HSE06 run on Sr3Ga3NbSi2O14 (P321) finished: BTE-calculated κ_latt in the direction of easiest heat flow at 300 K (DFT-HSE06) = 2.02 W m⁻¹ K⁻¹